HSE06+D3(BJ) run on Zr₂TaSe₆ (space group R3̄, no. 148), 2D sheet, 2-layer finished: electron work function = 5.02 eV
r2SCAN+D3(BJ) run on InTeS₂(101̄0) surface (space group R3̄m, no. 166), thickness t = 10.9 Å finished: electron work function = 5.32 eV
HSE12 run on FeCo₅Ni₁₂(010) surface (space group Cmmm, no. 65), thickness t = 10.5 Å finished: electron work function = 4.10 eV
DFT-r2SCAN run on FePtCu₂(110) surface (space group P4mm, no. 99), thickness t = 3.8 Å finished: electron work function = 4.91 eV
DFT-HSE06 run on Ta2AlC (space group R3m), (11-20) surface, 9.2 Å film finished: electron work function = 3.65 eV
DFT-PBEsol run on Co₂ZnSi(110) surface (space group Fm3̄m, no. 225), thickness t = 7.9 Å finished: electron work function = 5.06 eV
HISS run on TiTe (space group P4/nmm, no. 129), 2D sheet, 3-layer finished: electron work function = 3.95 eV
DFT (LDA) run on BaAuZn₂Si(100) surface (space group I4mm, no. 107), thickness t = 4.4 Å finished: electron work function = 2.70 eV
optB86b-vdW run on HfSTe (space group P3m1, no. 156), 2D sheet, 3-layer finished: electron work function = 4.80 eV
HSE03 run on Ti₅Se₄(110) surface (space group I4/m, no. 87), thickness t = 20.3 Å finished: electron work function = 3.58 eV
DFT-HSE06 run on Mn2Fe3Al3 (space group Immm), (010) surface, 7.9 Å film (remark: doubtful) finished: electron work function = 4.69 eV
DFT-r2SCAN run on RuFeIr₃, (001)-cut slab, thickness: approx. 10 Å, indexing: ordered cell, substitution: Pd for outermost Ir (remark: doubtful) finished: electron work function = 4.97 eV
GAM run on HfAg(001) surface (space group P4/nmm, no. 129), thickness t = 6.5 Å finished: electron work function = 3.78 eV
DFT-PBEsol run on V₃CrAl₂C₂(112̄0) surface (space group P3m1, no. 156), thickness t = 5.7 Å finished: electron work function = 4.03 eV
DFT-PBEsol run on Co₄Pd₃(100) surface (space group Immm, no. 71), thickness t = 3.9 Å finished: electron work function = 4.61 eV
DFT-r2SCAN run on SrIrGaO₆(112̄0) surface (space group P312, no. 149), thickness t = 7.7 Å finished: electron work function = 6.07 eV